{"formula": "Ta2WMn", "sg": "Pmma", "xc": "DFT-r2SCAN", "absorptive part ε2 of the interband dielectric function averaged from 800 to 2500 nm": 34}
{"formula": "Mg2NiRuAs2", "sg": "Ibam", "xc": "DFT-r2SCAN", "absorptive part ε2 of the interband dielectric function averaged from 800 to 2500 nm": 22}
{"formula": "SrMgGa3", "sg": "I-4m2", "xc": "DFT-r2SCAN", "absorptive part ε2 of the interband dielectric function averaged from 800 to 2500 nm": 22}
{"formula": "Au8AlGe2", "sg": "Immm", "xc": "DFT-r2SCAN", "absorptive part ε2 of the interband dielectric function averaged from 800 to 2500 nm": 62}